First-principles data

HfZnGa2 (P4/mmm) by PBEsol → density of states within about 0.4 eV of the Fermi energy 0.270 states/eV per atom, arithmetic mean of the Voigt and Reuss shear moduli 70.47 GPa, Young's modulus E in the Hill approximation 176.2 GPa, C11 203.8 GPa, C12 71.15 GPa, C13 71.09 GPa
La₂Ni₃GaGe₄ (P4̄m2) by GAM → density of states within about 0.4 eV of the Fermi energy 0.462 states/eV per atom
V₈Zn (I4/mmm), point defect Mo_V (next to 12 V and 2 Zn), substitution level 1/24 by HSE06 (remark: doubtful: the cells may differ in a second way, such as a distortion that only some of them made, so their differences needn't come from the stated change) → density of states within about 0.4 eV of the Fermi energy 0.786 states/eV per atom
Hf₂TiS₂Se₄ (P3̄m1), point defect Vac_Ti⁰, 36 atoms per supercell by MVS → density of states within about 0.4 eV of the Fermi energy 0.282 states/eV per atom
B2 PdAl by PBEsol → density of states within about 0.4 eV of the Fermi energy 0.319 states/eV per atom
Ca₂CoNiN₂ (P4₂/mnm), point defect C_N, substitution level 1/8 by r2SCAN+rVV10 → density of states within about 0.4 eV of the Fermi energy 0.339 states/eV per atom, spin polarization near EF 32.79 %, total spin moment per cell 3.009 Bohr magnetons, largest atomic spin magnetic moment 1.256 Bohr magnetons
SrRh₆Sb₃As (P6̄m2), point defect Ru_Rh (11-fold site), substitution level 1/18 by HISS → density of states within about 0.4 eV of the Fermi energy 0.319 states/eV per atom
CaPt₂AlGe (P4/nmm), point defect Vac_Al⁰, 30 atoms per supercell by r2SCAN+SOC → density of states within about 0.4 eV of the Fermi energy 0.486 states/eV per atom
Ti₆PtNiSi₈ (Pm), point defect Vac_Ti⁰ (site 6 of 6), 32 atoms per supercell by optB86b-vdW → density of states within about 0.4 eV of the Fermi energy 0.601 states/eV per atom
LaPdMnGe₂ (I4̄m2) by r2SCAN → density of states within about 0.4 eV of the Fermi energy 0.352 states/eV per atom, spin polarization near EF 6.44 %, largest atomic spin magnetic moment 3.985 Bohr magnetons
IrPt (P4/nmm), Cu substituting for Ir, 1 in 16 by r2SCAN+SOC (remark: doubtful: the average over energy may be far from the value at the Fermi level itself, and can even change the other way) → density of states within about 0.4 eV of the Fermi energy 1.053 states/eV per atom
Nb2CuSn (P4/mmm), neutral Sn vacancy, 32-atom cell by PBEsol → density of states within about 0.4 eV of the Fermi energy 0.601 states/eV per atom
InAl3B4As8 (Cm), S substituting for As (site 6 of 8), 1 in 24 by TM → density of states within about 0.4 eV of the Fermi energy 0.124 states/eV per atom
Zr₄NbGa₃ (I4/mcm) by HISS → density of states within about 0.4 eV of the Fermi energy 0.746 states/eV per atom
Ba₂Ga₃Si (Fmmm), point defect Vac_Ga⁰ (site 1 of 2), 24 atoms per supercell by LDA → density of states within about 0.4 eV of the Fermi energy 0.596 states/eV per atom
Rb₂Sc₂Bi₂Se (I4/mmm), point defect Oᵢ⁰, 35 atoms per supercell by MS-B86bl → density of states within about 0.4 eV of the Fermi energy 0.200 states/eV per atom
SrMg₂PtIn (I4mm), point defect In_Pt⁰, 25 atoms per supercell by vdW-DF2 → density of states within about 0.4 eV of the Fermi energy 0.537 states/eV per atom
Ni3AuSb8 (R-3) by HSEsol → density of states within about 0.4 eV of the Fermi energy 0.316 states/eV per atom
VW3 (Fm-3m), neutral W-on-V antisite, 32-atom cell by OFR2 → density of states within about 0.4 eV of the Fermi energy 0.437 states/eV per atom
FeSi2 (P4/mmm) by LDA → density of states within about 0.4 eV of the Fermi energy 0.427 states/eV per atom
CsCl-type iron monoaluminide, point defect W_Al, substitution level 1/16 by PBEsol → density of states within about 0.4 eV of the Fermi energy 1.066 states/eV per atom, spin polarization near EF -48.10 %, largest atomic spin magnetic moment 0.838 Bohr magnetons
Ti₅As₂S (Pbam), point defect Se_S, substitution level 1/4 by BEEF-vdW → density of states within about 0.4 eV of the Fermi energy 0.799 states/eV per atom
Mg₂Rh₄SnGe (P4/mmm), point defect Oᵢ⁰, 32 atoms per supercell by r2SCAN → density of states within about 0.4 eV of the Fermi energy 0.320 states/eV per atom
CaPt3Al2 (P6/mmm), Sc substituting for Ca, 25% Sc by HSEsol (remark: doubtful) → density of states within about 0.4 eV of the Fermi energy 0.266 states/eV per atom